KLi2AsSe4 (space group I-42m) was studied in r²SCAN+rVV10, where its abs(C$_{Q}$) for Li equals 0.133 MHz, its Li NQR frequency ν$_{NQR}$ (highest line) equals 0.066 MHz, its main component V$_{zz}$ of the EFG tensor at As equals 0.074 ×10²¹ V/m², its EFG asymmetry parameter η at the As site equals 0.00, its abs(C$_{Q}$) for As equals 0.560 MHz and its As NQR frequency ν$_{NQR}$ (highest line) equals 0.280 MHz.